Within Boltzmann equation in r2SCAN+U, with Co's mass set to 27, delafossite CoCuO2 in R-3m, no. 166 (temperature: 300, mass of: Co, mass: 27.0) is found to have a relative coherence contribution to the lattice thermal conductivity at 300 K (BTE, r2SCAN+U, mass of one element modified) of 0.10 %, a τ_4ph⁻¹/τ_tot⁻¹ of heat-carrying modes (300 K, BTE, r²SCAN+U, modified mass for one element) of 12.5 %, a κ-weighted median phonon MFP at 300 K with mass substitution on one element (Boltzmann transport, r2SCAN with Hubbard U) of 122.4 nm, a r²SCAN+U phonon BTE thermal conductivity in the a direction at 300 K with a modified mass for one atomic species of 121.88 W/mK, a κph along b (300 K, Peierls–Boltzmann equation, r²SCAN+U, mass substitution on one element) of 121.88 W/mK and a κph ∥ c (300 K, phonon BTE, r2SCAN+U, mass of one atomic species changed) of 86.55 W/mK.